a Ge dangling bond (backed by three Ge) near the interface of HfO2 on Ge(001) (0.4 Å into the Ge from interface 1, the upper (001) face of Ge against HfO2) was studied in HSE06 (remark: one site in one model; one charge is only metastable; a nearby site is lower; a lower state of another sort isn't counted; this method failed its lab check on Si and SiC; includes rebonding), where its vertical transition level relative to the Ge valence band maximum, q = +1 → 0 equals 0.07 eV, its relaxation energy after the vertical transition from charge +1 to 0 equals 0.34 eV and its ΔQ = (Σ mi ΔR_i²)^½ between charge states +1 and 0 equals 21.3 amu^½ Å.
Within HSE06, near-interface trivalent germanium (two Ge back bonds, one O back bond), Al₂O₃ on Ge(001) (interface 2 (lower Ge(001) face in contact with Al₂O₃), 0.2 Å into the Ge) (remark: one site in one model; a metastable level; this method failed its lab check on Si and SiC) is found to have a vertical transition level relative to the Ge valence band maximum, q = 0 → -1 of 0.67 eV, a relaxation energy after the vertical transition from charge 0 to -1 of 0.51 eV and a ΔQ = (Σ mi ΔR_i²)^½ between charge states 0 and -1 of 5.1 amu^½ Å.
Ge_DB (three Ge neighbors) in the vicinity of the interface between N-containing GeO₂ and Ge(001) (d_int = 0.9 Å (in Ge, from interface #2)) was studied in HSE06 (remark: one site in one model; this method failed its lab check on Si and SiC), where its vertical transition level relative to the Ge valence band maximum, q = 0 → -1 equals 0.40 eV, its relaxation energy after the vertical transition from charge 0 to -1 equals 0.33 eV and its ΔQ = (Σ mi ΔR_i²)^½ between charge states 0 and -1 equals 4.7 amu^½ Å.